Calculated properties

When Mg on Hf's site next to a vacancy of O in monoclinic HfO2 (P21/c) (charge -2, on the O site with 4 Hf at 2.14 to 2.25 Å) is calculated with r2SCAN (remark: the vacancy's electrons may be shared out unevenly), the O Bader charge (one atom, 2.1 Å from the defect center) is -1.40 e, the O Bader charge (one atom, 2.2 Å from the defect center) is -1.39 e, the O Bader charge averaged over 2 atoms located 2.3 Å from the center of the defect is -1.33 e, the Hf Bader charge (one atom, 2.6 Å from the defect center) is 2.08 e, the Hf Bader charge (one atom, 2.7 Å from the defect center) is 2.35 e and the O Bader charge (one atom, 2.9 Å from the defect center) is -1.31 e.

We ran r2SCAN on r2SCAN+rVV10 geometries on a surface O atom (bonded to H and Si; donating an H bond to O; 0.8 Å below the adsorbate-free surface's top heavy atom) beside reacted MeSO3H (split into CH3O3S (on Si) and H (on O)) on dried amorphous SiO2 substrate with exposed, strained silicon sites and 1.4 × 10¹⁴ free OH groups per cm² (adsorbed at a surface density of 0.69 × 10¹⁴ per cm²) (remark: one small patch, and a learned potential made the glass; the surface is metastable, as it has a lower form; other products may be lower) and found that its ground-state Bader charge of O is -1.47 e and its Bader charge of O with the core hole (hole charge included) is -0.84 e.

We ran r2SCAN on the C–Si complex (CO–SiAl) in alpha-Al2O3 (charge state -1) and found that its O Bader charge averaged over 2 atoms located 3.0 Å from the center of the defect is -1.69 e, its O Bader charge (one atom, 3.1 Å from the defect center) is -1.68 e, its Al Bader charge (one atom, 3.2 Å from the defect center) is 2.51 e, its O Bader charge (one atom, 3.4 Å from the defect center) is -1.68 e and its O Bader charge (one atom, 3.5 Å from the defect center) is -1.68 e.

We ran r2SCAN on substitutional Al on the Ga site (AlGa) in indium gallium zinc oxide InGaZnO4 (P2/m, No. 10) (0 charge state, Ga and Zn arranged in ordered rows) and found that its O Bader charge averaged over 3 atoms located 1.8 Å from the center of the defect is -1.43 e, its O Bader charge (one atom, 1.9 Å from the defect center) is -1.41 e, its O Bader charge (one atom, 2.1 Å from the defect center) is -1.36 e, its Ga Bader charge (one atom, 3.1 Å from the defect center) is 1.92 e, its Zn Bader charge averaged over 2 atoms located 3.2 Å from the center of the defect is 1.33 e and its Ga Bader charge averaged over 2 atoms located 3.3 Å from the center of the defect is 1.93 e.